Calculated properties

## Sr4HgCdGe2 [R-3m], neutral strontium vacancy (VSr) (next to 1 Cd, 4 Ge and 3 Hg), 32-atom cell, from the pure elements
DFT (PBE) results
remark: doubtful: it includes the strain energy of another functional's geometry
formation energy: 0.87 eV

## TaRuN [P4/nmm], neutral tantalum vacancy (VTa), 24-atom cell, from the pure elements
DFT (PBE) results
formation energy: 1.01 eV

## In2GaAlO6 [P1], neutral gallium-on-indium antisite defect (GaIn) (4-fold site), 30-atom cell, from the pure elements
DFT (PBE) results
remark: doubtful: it includes the strain energy of another functional's geometry
formation energy: -1.24 eV

## spinel CdAl2O4 [Fd-3m], neutral aluminum-on-cadmium antisite defect (AlCd), 28-atom cell, from the pure elements
DFT (PBE) results
remark: doubtful
formation energy: -2.20 eV